First-principles data

Crystal & Case & Functional & Remark & Thermochemical threshold energy at 0 K [eV] \\
\hline
dissociative ionization channel e⁻ + (CF3CO)2O(g) → CF3C(O)OCO⁺(g, loosely bound fragments) + CF3(g) + 2 e⁻ & parent molecule: trifluoroacetic anhydride & r2SCAN-D4//ωB97X-D3(BJ) & - & 11.01 \\
gas-phase ion-pair formation e⁻ + AlH3(NMe3) → AlH2(NMe3)⁺ + H⁻ + e⁻ & - & PBE0-D3(BJ)//ωB97X-D3(BJ) & not checked against measurements & 8.28 \\
gas-phase dissociative electron attachment e⁻ + ZnMe(CH2Ph) → ZnMe⁻ + CH2Ph & - & r2SCAN-D4//ωB97X-D3(BJ) & not checked against measurements & 1.66 \\
gas-phase ion-pair formation e⁻ + SiMe3(SH) → SiMe2(SH)⁺ + CH3⁻ + e⁻ & - & B2GP-PLYP-D3(BJ)//ωB97X-D3(BJ) & not checked against measurements & 10.06 \\
Br-atom loss on electron ionization of gaseous CdBr2 (products: CdBr⁺ + Br + 2 e⁻) & - & ωB97M-V//ωB97X-D3(BJ) & not checked against measurements & 11.77 \\
the gas-phase dissociative electron attachment e⁻ + WF2(OH) → WF(OH) + F⁻ & - & B2GP-PLYP-D3(BJ)//ωB97X-D3(BJ) & not checked against measurements; a ground state's spin is unsure & 1.91 \\
gas-phase dissociative electron attachment e⁻ + ZrCl3(dmp) → ZrCl2(dmp)⁻ + Cl & dmp: 3-dimethylaminopropyl & ωB97M-V//ωB97X-D3(BJ) & not checked against measurements & 4.45 \\
gas-phase dissociative ionization e⁻ + TaF5(SMe2) → TaF4(SMe2) + F⁺ + 2 e⁻ & - & ωB97M-V//ωB97X-D3(BJ) & not checked against measurements & 23.61 \\
dissociation of an isolated WHF5 molecule into WHF4 and F⁻ upon capture of a free electron & - & PBE0-D3(BJ)//ωB97X-D3(BJ) & not checked against measurements & 1.08 \\
gas-phase DEA reaction IrOI + e⁻ → IrI⁻ + O & - & CCSD(T)//ωB97X-D3(BJ) & not checked against measurements; some of this molecule's thresholds have a large triples correction; a ground state's spin is unsure & 3.03 \\
gas-phase dissociative ionization e⁻ + InMe(SMe) → InMe + SMe⁺ + 2 e⁻ & - & B2GP-PLYP-D3(BJ)//ωB97X-D3(BJ) & not checked against measurements & 10.68 \\
gas-phase dissociative electron attachment e⁻ + Si(CH2tBu)(OMe)3 → Si(CH2tBu)(OMe)2 + OCH3⁻ & - & ωB97M-V//ωB97X-D3(BJ) & not checked against measurements & 3.82 \\
gas-phase dissociative ionization e⁻ + SiMe3(nBu) → SiMe2(nBu) + CH3⁺ + 2 e⁻ & - & PBE0-D3(BJ)//ωB97X-D3(BJ) & not checked against measurements & 13.79 \\
the gas-phase dissociative ionization e⁻ + MoOF3 → MoF3⁺ + O + 2 e⁻ & - & r2SCAN-D4//ωB97X-D3(BJ) & not checked against measurements & 15.57 \\
gas-phase dissociative ionization e⁻ + AlCl2(dmp) → AlCl(dmp) + Cl⁺ + 2 e⁻ & dmp: 3-dimethylaminopropyl & PBE0-D3(BJ)//ωB97X-D3(BJ) & not checked against measurements & 18.27 \\
gas-phase ion-pair formation e⁻ + GeHEt3 → GeEt3⁺ + H⁻ + e⁻ & - & r2SCAN-D4//ωB97X-D3(BJ) & not checked against measurements & 8.93 \\
Cl-atom loss on electron ionization of gaseous CoFCl (products: CoF⁺ + Cl + 2 e⁻) & - & CCSD(T)//ωB97X-D3(BJ) & not checked against measurements & 13.01 \\
gas-phase dissociative electron attachment e⁻ + InMe3(CO) → InMe2(CO) + CH3⁻ & - & B2GP-PLYP-D3(BJ)//ωB97X-D3(BJ) & not checked against measurements & 2.73 \\
I-atom loss on electron ionization of gaseous OsI4 (products: OsI3⁺ + I + 2 e⁻) & - & B2GP-PLYP-D3(BJ)//ωB97X-D3(BJ) & not checked against measurements & 10.29 \\
gas-phase dissociative ionization e⁻ + Hacnac → CH3NHC(CH2)CHC(O)CH3 + H⁺ + 2 e⁻ & parent molecule: 4-methylamino-3-penten-2-one & B2GP-PLYP-D3(BJ)//ωB97X-D3(BJ) & this method's mean absolute error is over its lab check's limit & 17.43 \\
gas-phase ion-pair formation e⁻ + Mg(EtCp) → Mg⁺ + EtCp⁻ + e⁻ & - & B2GP-PLYP-D3(BJ)//ωB97X-D3(BJ) & not checked against measurements & 7.71 \\
dissociation of an isolated ReO2Cl2 molecule into ReOCl2 and O⁻ upon capture of a free electron & - & CCSD(T)//ωB97X-D3(BJ) & not checked against measurements; some of this molecule's thresholds have a large triples correction & 4.27 \\
the gas-phase dissociative ionization e⁻ + SiH3(NC4H8) → SiH2(NC4H8) + H⁺ + 2 e⁻ & ligand: pyrrolidino & r2SCAN-D4//ωB97X-D3(BJ) & not checked against measurements & 17.16 \\
gas-phase ion-pair formation e⁻ + GeF4(NCMe) → GeF3(NCMe)⁺ + F⁻ + e⁻ & NCMe: acetonitrile & PBE0-D3(BJ)//ωB97X-D3(BJ) & not checked against measurements & 8.60 \\
gas-phase dissociative ionization e⁻ + GaCl2(OSiMe3) → GaCl(OSiMe3) + Cl⁺ + 2 e⁻ & - & r2SCAN-D4//ωB97X-D3(BJ) & not checked against measurements & 17.21 \\
gas-phase DEA reaction InH(OH) + e⁻ → In(OH)⁻ + H & - & PBE0-D3(BJ)//ωB97X-D3(BJ) & not checked against measurements & 0.73 \\
the gas-phase dissociative electron attachment e⁻ + Ta(NEtMe)3 → Ta(NEtMe)2⁻ + NEtMe & - & B2GP-PLYP-D3(BJ)//ωB97X-D3(BJ) & not checked against measurements; a ground state's spin is unsure; spin-contaminated & 3.89 \\
the gas-phase dissociative electron attachment e⁻ + AlHMe2 → AlMe2 + H⁻ & - & ωB97M-V//ωB97X-D3(BJ) & not checked against measurements & 2.93 \\
the gas-phase dissociative ionization e⁻ + Si(allyl)Me3 → Si(allyl)Me2⁺ + CH3 + 2 e⁻ & - & ωB97M-V//ωB97X-D3(BJ) & not checked against measurements & 9.70 \\
dissociative ionization channel e⁻ + GeH2(NH3)(g) → GeH2⁺(g, loosely bound fragments) + NH3(g) + 2 e⁻ & - & r2SCAN-D4//ωB97X-D3(BJ) & not checked against measurements & 9.92 \\
gas-phase dissociative ionization e⁻ + SnH2(NMe3) → SnH(NMe3) + H⁺ + 2 e⁻ & - & r2SCAN-D4//ωB97X-D3(BJ) & not checked against measurements & 16.30 \\
gas-phase electron-impact dissociative ionization CO(OH)2 + e⁻ → HOCO2⁺ (rearranged) + H + 2e⁻ & parent molecule: carbonic acid & B2GP-PLYP-D3(BJ)//ωB97X-D3(BJ) & this method's mean absolute error is over its lab check's limit; a structure keeps a stray imaginary mode & 16.01 \\